Calculated properties

The band of the bend of GeH bonded to Ge and two Si (2 modes per cell) at the reacting site after the step GeH4(g) → GeH3* + H* (at two bonded surface atoms (bare Ge and bare Ge)) on otherwise H-covered Si(110) (1.3 nm² cell) was studied in r2SCAN+rVV10 (remark: the product may have lower forms), where its intensity-weighted band center in the harmonic approximation equals 576 cm⁻¹ and its harmonic wavenumber ν̃ of the deuterated analogue (D instead of H) equals 412 cm⁻¹.
The band of the wag of OH2 bonded to Mg (mixed with the rock of OH2 bonded to Mg; skeletal bend at Si bonded to four O; one mode per cell) at the reacting site before the step Mg-O-H* + HfCl4 → Mg-O-HfCl3* + HCl (earlier: MgCp2 binds at O-H and loses Cp as CpH, then H2O replaces the grafted group's Cp with OH, releasing CpH) on α-cristobalite SiO$_2$(101) slab bearing 4.9 single silanols (≡Si-OH) per square nanometer of surface (1.6 nm² cell) was studied in r2SCAN+rVV10 (remark: such values missed their lab check in r2SCAN+rVV10; other bonds also changed, which the equation doesn't show), where its harmonic vibrational frequency equals 844 cm⁻¹.
Within DFT-PBEsol, the band of the bend of OH bonded to two Hf (mixed with the symmetric Hf-O stretch of OH bonded to two Hf; antisymmetric Hf-O stretch of O bonded to four Hf; the 7th highest in wavenumber of 7 such; one mode per cell) at the reacting site before the step O-H* + O-Hf(OH)3* → (O)2Hf(OH)2* + H2O (earlier: HfCl4 binds at O-H and loses Cl as HCl, then H2O replaces the grafted group's Cl with OH, releasing HCl (three times)) on hydroxylated m-HfO$_2$($\bar{1}$11) surface (OH coverage: 2.3 nm⁻² terminal, 2.3 nm⁻² bridging) (1.3 nm² cell) (remark: such values missed their lab check in r2SCAN+rVV10; less sure, as it couples to atoms that were held) is found to have a harmonic vibrational frequency of 403 cm⁻¹.
Within RPBE at r2SCAN's lattice, an Al–N defect pair (Al$_{Ga}$–N$_{i}$) in GaN (charge 0, C1 symmetry, local vibrational mode: the 3rd highest of 6, in a phonon gap) (remark: its lab check passed, but had no case like this) is found to have a harmonic frequency of 469 cm⁻¹.